Calculated properties

SrPdGa3 [Cmcm] was studied in DFT (r2SCAN), where its ħω_p (r²SCAN) equals 4.10 eV, its line resistivity at 8 nm linewidth and 300 K (square cross-section, r2SCAN) equals 38.7 μΩ cm, its Ziman resistivity ρ_e-ph at T = 77 K (r²SCAN) equals 3.91 μΩ cm, its r2SCAN relative temperature coefficient of the electron-phonon resistivity, d(ln ρ)/dT, at 300 K equals 0.353 % per K, its Drude relaxation time at 300 K (r2SCAN) equals 13.3 fs and its ratio of the largest to the smallest principal resistivity calculated with r2SCAN equals 1.41.